Calculated properties

- hydroxylated α-Al2O3(0001) slab carrying 15.3 bridging OH groups per square nanometer of surface, surface Al atom (bonded to 5 O; 1.4 Å below the adsorbate-free surface's top heavy atom) beside intact adsorbed MoF6, surface coverage 0.73 nm⁻²: r²SCAN ΔSCF on r²SCAN+rVV10 geometries (remark: its lab check passed, but had no case like this; its calibration, in a metal, may not carry over; a bond of the surface opens) Al 2p3/2 core-level binding energy (CLBE, from the surface's pre-adsorption vacuum level, aligned to one measured peak) 77.99 eV